Calculated properties

Q: What does a mean-field microkinetic model on RPBE//rev-vdW-DF2 (worse than guessing on published processes) give for thermal ALD of IrAl on Al/Ir-terminated IrAl(110) from Ir(acac)(CO)2, then AlH3(N(CH3)3) (doses: 10 Pa for 2 s then 100 Pa for 10 s, with 5 s purges, acac: acetylacetonate) (remark: this model missed its lab check; growth from the precursor alone may be false; the model has no sink for the precursor's carbon, so any that stays limits growth; the cycles deposit an excess of the co-reactant's metal, with solid Al2O3 favoured; the co-reactant alone keeps depositing its own metal; not yet steady)?
A: The net Ir loading per cycle at T = 200 °C is 0.13 atoms/nm².

Task: estimate the result of a mean-field microkinetic model on optB88-vdW//rev-vdW-DF2 (worse than guessing on published processes) for thermal ALD of Ir on Ir(111) from IrCp(CO)2, then N2H4 (doses: 10 Pa for 2 s then 100 Pa for 10 s, with 5 s purges) (remark: this model missed its lab check; the precursor already loosens a ligand as it lands; the model has no sink for the precursor's carbon, so any that stays limits growth; self-limited growth, with solid C favoured).
Answer: net Ir loading per cycle at T = 400 °C 0.64 atoms/nm²

Q: What does a mean-field microkinetic model on rev-vdW-DF2 (worse than guessing on published processes) give for thermal ALD of IrSi on Si-terminated IrSi(011) (axes b < a < c) from Ir(Me-amd)(CO)2, then SiHCl3, then H2 (doses: 10 Pa for 2 s then 100 Pa for 10 s then 100 Pa for 10 s, with 5 s purges, Me-amd: N,N'-dimethylacetamidinate) (remark: this model missed its lab check; growth from the precursor alone may be false; the precursor already loosens a ligand as it lands; the model has no sink for the precursor's carbon, so any that stays limits growth; no growth of IrSi; that may be false, as this functional puts deposition too far uphill)?
A: The net Ir loading per cycle at T = 100 °C is 0.00 atoms/nm² and the net Si loading per cycle at T = 100 °C is 0.00 atoms/nm².